| formula | system | method | remark | transition level below conduction band (0/-2) [eV] |
|---|---|---|---|---|
| interstitial oxygen in low-density amorphous InGaZnO₄ (5.24 g/cm³) | at a site where it rests at charge 0 as a peroxide ion, with O bonded to Ga at 1.89 Å, Zn at 2.11 Å, and O bonded to Ga at 1.93 Å, Zn at 2.18 Å | hybrid DFT (HSE06) | a learned potential made the glass; not checked against measurements, and a related check on crystals missed; the RPA puts such levels lower in energy; one site in one model | 1.09 |